{"formula": "a free-standing (101) film of 7 cation layers cut from monoclinic (P21/c) ZrO2", "case": "bare", "xc": "r2SCAN+rVV10", "remark": "not checked against measurements", "mean bond length in cation layer 1 (counted from the surface, mean of both faces) [Å]": 2.037, "mean bond length in cation layer 2 (counted from the surface, mean of both faces) [Å]": 2.123, "mean bond length in cation layer 3 (counted from the surface, mean of both faces) [Å]": 2.140, "mean bond length in cation layer 4 (counted from the surface, mean of both faces) [Å]": 2.141}
{"formula": "unsupported 5-cation-layer HfO₂ (112) slab cleaved from the tetragonal P42/nmc phase", "case": "orientation given in the axes of a 3.6 × 3.6 × 5.2 Å cell, both faces clean, constrained to its original symmetry", "xc": "r2SCAN+rVV10", "remark": "not checked against measurements; keeps its phase only while its symmetry is held", "mean bond length in cation layer 1 (counted from the surface, mean of both faces) [Å]": 2.089, "mean bond length in cation layer 2 (counted from the surface, mean of both faces) [Å]": 2.136, "mean bond length in cation layer 3 (counted from the surface, mean of both faces) [Å]": 2.175}
{"formula": "unsupported 8-cation-layer Hf₀.₅Zr₀.₅O₂ (001) slab cleaved from the tetragonal P42/nmc phase", "case": "indexed on a 3.6 × 3.6 × 5.2 Å cell, Hf and Zr in alternate planes, in-plane lattice relaxed, with areas as cut, bare", "xc": "r2SCAN+rVV10", "remark": "not checked against measurements; the film left that phase as it relaxed, and what it became depends on the search", "mean bond length in cation layer 1 (counted from the surface, mean of both faces) [Å]": 2.069, "mean bond length in cation layer 2 (counted from the surface, mean of both faces) [Å]": 2.120, "mean bond length in cation layer 3 (counted from the surface, mean of both faces) [Å]": 2.134, "mean bond length in cation layer 4 (counted from the surface, mean of both faces) [Å]": 2.133}